First-principles data

| Formula | Space group | System | Method | Remark | Result |
|---|---|---|---|---|---|
| ordered Hf0.5Zr0.5O2 | Pc, No. 7 | Zn replacing Hf (Zn_Hf), polar orthorhombic phase, Hf and Zr in alternate (001) planes, charge -1, spin 1/2, about C1 symmetry, nucleus: O with 1 Hf at 2.00 Å, 1 Zr at 2.09 Å and 1 Zn at 2.16 Å, 2.68 Å from the atom with the most spin | HSE06 | this charge is never the stable one | isotropic ¹⁷O hyperfine coupling a -6.07 MHz; axial ¹⁷O hyperfine coupling b (A∥ = a + 2b) -6.35 MHz; net spin on the atom (in its Voronoi cell) 0.034 electrons; net s spin on the atom (in its PAW sphere) 0.001 electrons; net p spin on the atom (in its PAW sphere) 0.031 electrons |
| bare θ-TaN(0001), ending in Ta | - | ordered monolayer of the carboxylic acid C11H5F17O2 (R-COOH → RCOO* + ½ H2, R = 1H,1H,2H,2H-perfluorodecyl), 3.36 molecules per nm², 1 per cell | r2SCAN+rVV10 on rev-vdW-DF2 geometries | not checked against measurements; the uncoated surface has a lower, rebuilt form; a carboxylate has bent over, and binds through its carbon too | reaction energy per molecule (from the uncoated surface and the gas, negative if favourable) -4.62 eV |
| 3C-silicon carbide | - | Ag replacing Si (Ag_Si), 3C polytype, charge +1, spin 1, about C3v symmetry, nucleus: C with 3 Si at 1.85 to 1.88 Å and 1 Ag at 2.13 Å, with the most spin, mean of 3 alike | r2SCAN on HSE06 geometries | in a test radical the isotropic part was over 25% off the all-electron value | isotropic ¹³C hyperfine coupling a 31.8 MHz; axial ¹³C hyperfine coupling b (A∥ = a + 2b) 18.6 MHz |
| tungsten carbide (WC) | P-6m2, No. 187 | vacancy-mediated migration of Cd, substitutional on the W site, paired with V_W | r²SCAN | not checked against measurements; activation energies built on it missed their lab check | migration barrier (within the (001) plane) 4.30 eV; upper bound on the migration barrier (in all three dimensions) 4.42 eV; top of the highest hop in which the guest moves (above the lowest guest-vacancy pair) 2.04 eV |
| B-niobium pentoxide | - | Au replacing Nb (Au_Nb) | r2SCAN with HSE06 band edges | such peaks were too low in GaN | emission peak if radiative (hole capture at charge -2) 1.37 eV |
| the gas-phase dissociative ionization e⁻ + Se(NEt2)(OH) → Se(OH) + NEt2⁺ (rearranged) + 2 e⁻ | - | - | r2SCAN-D4//ωB97X-D3(BJ) | not checked against measurements | thermochemical threshold energy at 0 K 7.30 eV |
| reaction Ru(acac)2(CO)2* → Ru(acac)2(CO)* + CO* on Ru(0001) precovered with 13.2 Al per nm² | - | 1.59 nm² cell, acac: acetylacetonate | optB88-vdW//rev-vdW-DF2 | the same calculation in rev-vdW-DF2 missed its lab check on clean surfaces' barriers; the barrier may be far too high, as the path may not begin at the reactant's lowest pose; the surface itself rearranges; the search may have missed a lower arrangement of the layer; it binds differently on the clean surface | energy of the transition state less that on the clean surface, both relative to the gas 0.55 eV |
| hydrogen interstitial (H_i) in a-In-Ga-Zn-O with In:Ga:Zn = 5:1:6 | - | structure 6, 162 atoms per cell | HISS + transition-state theory with r2SCAN prefactors | a learned potential made the glass; the activation energy is too high, to judge by measurements | activation energy of the defect's diffusivity (charge +1, 100 to 400 °C) 0.89 eV; log10 of the diffusivity's Arrhenius prefactor in cm²/s (charge +1, 100 to 400 °C) -2.2 |